Simulation summary

## monoclinic nickel diphosphide(001) [C2/c], 7.3 Å film
r2SCAN meta-GGA results
E_vac − EF: 5.21 eV